First-principles data

| crystal | space group | system | functional | remark | result |
|---|---|---|---|---|---|
| NiAl3 | Pnma | Sn substituting for Ni, 1 in 8 | r2SCAN | doubtful | substitution energy 3.87 eV |
| BaKSb | F-43m | (110) face, d<sub>slab</sub> = 14.4 Å | LDA | doubtful: it includes the strain energy of another functional's geometry | surface energy 0.39 J/m² |
| Cu2HgSnTe4 | I-42m | - | HSEsol | - | calculated widest gap near the Fermi level 0.452 eV; calculated gap between filled and empty levels 0.452 eV |
| Al<sub>2</sub>Ge<sub>2</sub>Sr<sub>3</sub> | Immm | (010) face, d<sub>slab</sub> = 4.8 Å | PBEsol | - | density of states within about 0.2 eV of the Fermi level 1.002 states/eV per atom |
| MnV5B8 | C2 | - | SevenNet-0 (machine-learned potential) | - | volume 8.4 Å³ per atom |
| Ag<sub>4</sub>Te<sub>4</sub>Ti | I-42m | point defect Bi<sub>Ti</sub>, 1/4 substitution | PET-MAD-S 1.6 (machine-learned potential) | - | substitution energy 3.08 eV |
| In2Ga5P6As | P1 | - | r2SCAN | - | lattice constant a 3.956 Å; lattice constant b 8.895 Å; lattice constant c 9.722 Å |
| Al<sub>5</sub>IrNi<sub>2</sub>Rh<sub>2</sub> | R3m | - | r2SCAN | - | lattice constant a 4.159 Å; lattice constant c 25.56 Å |